DFT results

Within TASK, a V_O complex with 2 N replacing 2 neighboring O, near the a-HfO₂/a-In₂O₃ interface (1.3 Å from interface 1 on the amorphous In₂O₃ side) (remark: one site in one model; one charge is only metastable; the glass itself may hold the carrier; a nearby site is lower; a lower state of another sort isn't counted; the same calculation in HSE06 missed its lab check) is found to have an E(+3/+2) − EV, with EV of amorphous In₂O₃ of -0.55 eV.

the gas-phase DEA reaction RuOBr₄ + e⁻ → RuOBr₃⁻ + Br was studied in r2SCAN-D4//ωB97X-D3(BJ) (remark: not checked against measurements), where its Eth (thermochemical, 0 K) equals -2.12 eV.

A Ga atom (neighbours O at 1.88, 1.91, 2.04 and 2.07 Å; H at 1.59 Å; nearest metal Ga at 2.90 Å; 1.58 Å from the defect) at an O vacancy holding one H (charge -1; as H on metal; the missing O was bonded to 3 Ga; nearest metals Ga at 1.5 Å, Ga at 1.7 Å, Ga at 1.9 Å, Ga at 3.3 Å and Ga at 3.5 Å) in amorphous GaZnO_x (Ga/Zn = 5/1) was studied in DFT (r2SCAN) (remark: not checked against measurements; a learned potential made the glass; metals trap two of the electrons, and in HSE06 such forms are almost never as stable as charge +1; without the cell's charged background, about 0.2 eV higher per unit of positive charge; with the core hole its sign may differ), where its initial-state Ga 1s core-level binding energy shift relative to the Ga average in the defect-free film equals -0.12 eV and its initial-state Ga 1s core-level binding energy shift relative to the same atom in the defect-free structure equals -0.64 eV.

Within ωB97X-D3(BJ), the transition state of the gas-phase protolysis Pt(MeCp)(CH3)3 + HI → Pt(CH3)3I + MeCpH (singlet path; MeCpH: 1-methylcyclopentadiene) is found to have a breaking Pt–C bond length of 2.36 Å, a Mayer bond order of the breaking Pt–C bond of 1.11, a breaking H–I bond length of 2.05 Å, a Mayer bond order of the breaking H–I bond of 0.52, a length of the forming Pt–I bond of 4.00 Å and a Mayer bond order of the developing platinum–iodine bond of 0.05.

the gas-phase dissociative ionization e⁻ + InH2(OiPr) → InH(OiPr)⁺ + H + 2 e⁻ was studied in B2GP-PLYP-D3(BJ)//ωB97X-D3(BJ) (remark: not checked against measurements), where its Eth (thermochemical, 0 K) equals 9.52 eV.

Within LAK ΔSCF on r2SCAN geometries, a Zn atom (neighbours O at 1.91, 1.99 and 2.03 Å; H at 1.69 Å; nearest metal In at 3.05 Å; 1.69 Å from the defect) at an O vacancy holding two H (charge +2; as one H on metal and a hydroxyl; the missing O was bonded to 1 In, 1 Ga and 2 Zn; nearest metals Ga at 1.8 Å, Zn at 2.1 Å, In at 2.3 Å, Zn at 2.5 Å and Zn at 3.3 Å) in InGaZnO₄ (amorphous, quench rate = 270 K/ps) (remark: not checked against measurements; a learned potential made the glass; without the cell's charged background, about 0.2 eV higher per unit of positive charge) is found to have a XPS chemical shift ΔEb of the Zn 2p level relative to its mean in the defect-free film of 0.33 eV.

Within PBEsol + Kubo-Greenwood, O atoms dispersed at random in the lattice interstices of Rh (space group Fm3̄m) (concentration of 5.8 per 100 host sites, no thermal vibrations, isotropic average) (remark: not checked against measurements) is found to have a residual electrical resistivity of 22.2 μΩ cm and a ratio of residual resistivity ρ0 to defect content of 3.8 μΩ cm per % of sites.

Within PBEsol ΔSCF on r2SCAN geometries, an As atom occupying a N lattice site neighboring interstitial Ga in wurtzite GaN (space group P6₃mc) (charge +3, atom: As with 5 Ga at 2.29 to 2.46 Å, part of the defect) (remark: such values missed their lab check) is found to have an As 3d core-level binding energy shift relative to substitutional As on the Ga site in charge state +2 of -2.99 eV.